Computed values

rMS-RPBEl gives Au4Ca2Ga3Mg (P-4m2) a near-Fermi-level density of states (DOS, window half-width ≈ 0.2 eV) of 0.429 states/eV per atom.
PBEsol predicts that BaCrO4 (I41/a) (uniaxially strained by -1% along [100]) (remark: doubtful) has a hole effective mass (harmonic mean over directions) of 2.332 m_e.
r2SCAN predicts that Cu2ZnSnS4 (Ama2) has a volumetric mass density of 4.565 g/cm3, an avg. NN distance r_NN of 2.303 Å, an a-axis lattice constant of 7.670 Å, a lattice constant b of 7.722 Å and a c lattice constant of 10.79 Å. In experiments on Cu2ZnSnS4 (tetragonal, I-4), the density is 4.49 g/cm³ (directly measured density).
SevenNet-l3i5 (machine-learned potential) predicts that Ba3Ge3Pb2SbSr3 (C2) (biaxially strained by +2% in the (010) plane, cell otherwise fixed) has a ΔE vs. the undeformed cell of 5.593 meV/atom and an average in-plane stress (tensile positive) of 1.189 GPa.
OFR2 gives Ta3SBr7 (Cm) a spectral reflectance at 589 nm of 25.70 %, a RI at 589 nm of 3.007, a k at 589 nm of 0.364, a RI at 193 nm of 2.623 and a k at 193 nm of 1.397.
PBEsol predicts that AgBa4NiO8 (Cmmm) (uniaxially strained by +2% along [100]) has a near-Fermi-level density of states (DOS, window half-width ≈ 0.4 eV) of 0.762 states/eV per atom, a spin polarisation near the Fermi level of -19.75 %, a maximum spin magnetic moment on a single atom of 0.292 μ_B, a ΔE vs. the undeformed cell of 2.266 meV/atom and a stress along the uniaxial loading direction (positive for tension) of 2.578 GPa.
SOGGA predicts that AsBr2Pb4Sb (I-4m2) (remark: without LO-TO splitting) has a highest optical phonon frequency at Γ of 175 cm-1.
PBEsol gives Co3NbSi5 (I-4m2) an elastic constant C33 of 287.6 GPa, an elastic constant C44 of 86.75 GPa, a Poisson's ratio (Hill) of 0.307, an aggregate compressional wave velocity V_P of 7.347 km s⁻¹, a transverse wave speed c_T in a polycrystalline solid of 3.878 km s⁻¹ and a Debye temperature Θ_D from the average sound velocity of 544.7 K.
evGW0@r²SCAN predicts that BeCd4S5 (R3m) has a calculated E_g (direct) of 2.487 eV.
PBEsol+DMFT gives Al5Co4W (P4/mmm) a largest lasting magnetic moment of any d shell in the paramagnetic regime of 0.231 μ_B, a max. instantaneous d moment of 1.319 μ_B and a quasiparticle mass enhancement of 1.388.
rev-vdW-DF2 gives S8Sn2TaZr (P2/m) (in the unit cell of ZrTaSn2Se8) a calculated band gap E_g of 0.00 eV.
HSE06 gives TaIr2In (P4/mmm) (remark: doubtful: it includes the strain energy of another functional's geometry) an E_f of -0.45 eV per atom.
HSE06 gives ordered KAlS1.5Te0.5 (C2) a calculated E_g (direct) of 4.219 eV.
PBEsol gives AlF6Mo (Fm-3m) an E_f of -2.81 eV per atom.
HSE06 predicts that ClF3H2K6 (Cm) has a volumetric mass density of 2.026 g/cm3, an avg. NN distance r_NN of 2.746 Å, an a-axis lattice constant of 20.68 Å, a lattice constant b of 3.979 Å, a c lattice constant of 6.951 Å and a ∠(a, c) of the conventional cell of 109.4 °.
DD-r²SCANH gives Ba2LaTaO6 (R-3) a calculated E_g (direct) of 6.033 eV.
BEEF-vdW gives Cd6STe5 (C2/m) a near-Fermi-level density of states (DOS, window half-width ≈ 0.4 eV) of 0.364 states/eV per atom.
BEEF-vdW gives Ti3NiS6 (R-3) (+1.6% biaxial strain in the (0001) plane) a calculated band gap E_g of 0.00 eV. In experiments on unstrained Ni0.3333TiS2 (alloy), the band gap is 0 eV (a metal, no gap).
MACE-MPA-0 (machine-learned potential) predicts that Pb2Ti2O5 (Pmmm) has a G_VRH of 54.82 GPa, a Hill-averaged Young's modulus of 144.0 GPa, a Poisson's ratio (Hill) of 0.313, an aggregate compressional wave velocity V_P of 5.085 km s⁻¹, a transverse wave speed c_T in a polycrystalline solid of 2.653 km s⁻¹ and a Debye temperature Θ_D from the average sound velocity of 366.8 K.
r2SCAN predicts that Cu2GeSeTe3Zn (P1) (42% unlike-species pairs, P1 ordering) has an energy relative to the Cm ordering with 50% unlike pairs of 2.347 meV/atom.
MACE-MPA-0 (machine-learned potential) gives Ga4O12ScY3 (Pm) (in the unit cell of Y3ScAl4O12) a B_0 of 261 GPa.
r2SCAN predicts that AgCu3O4 (P2) has a mean atomic volume of 11.7 Å3/atom.
r²SCAN50 predicts that AlLiS2 (R3m) has an absorption edge at α = 10 μm⁻¹ of 7.805 eV, a spectral reflectance at 589 nm of 11.69 %, a RI at 589 nm of 2.039, a k at 589 nm of 0.000, a RI at 193 nm of 2.464 and a k at 193 nm of 0.002.
rev-vdW-DF2 predicts that Ac2Br2Si (P-3m1) has an a-axis lattice constant of 4.598 Å, a c lattice constant of 9.807 Å, a volumetric mass density of 5.937 g/cm3 and an avg. NN distance r_NN of 3.181 Å.
ωB97X predicts that AlGaN2 (P-3m1) has a calculated band gap E_g of 7.88 eV.
r²SCAN+rVV10 predicts that GeNi5Si (P4/mmm) has a near-Fermi-level density of states (DOS, window half-width ≈ 0.2 eV) of 0.251 states/eV per atom.
r2SCAN predicts that AlH5Na2 (P4/mmm) has an a-axis lattice constant of 5.339 Å, a c lattice constant of 3.384 Å, a volumetric mass density of 1.343 g/cm3 and an avg. NN distance r_NN of 1.923 Å.
TASK predicts that C4H12Br4FeAs (F-43m) has a net spin moment of 0.23 μ_B/atom.
rVV10 gives C22H19NOSe (P1) (pressurized to 1 GPa) a minimum optical phonon frequency ω_min at the Γ point (imaginary modes negative) of 44.77 cm-1.
r²SCAN+rVV10 gives cubic perovskite Cl3KMn (biaxially strained by -1% in the (111) plane) a maximum spin magnetic moment on a single atom of 4.451 μ_B, a ΔE vs. the undeformed cell of 1.047 meV/atom and an average in-plane stress (tensile positive) of -0.692 GPa. When unstrained Cl3KMn (orthorhombic, Pnma) is measured, the ordered moment is 3.78 μB (for Mn, 1.4 K).
r2SCAN gives Cu2HgSSe3Sn (Cm) (uniaxially strained by -1% along [001]) a ΔE vs. the undeformed cell of 0.485 meV/atom and a stress along the uniaxial loading direction (positive for tension) of -0.601 GPa.
LDA gives Al4ScY (Pmma) (remark: doubtful: it includes the strain energy of another functional's geometry) an E_f of -0.54 eV per atom.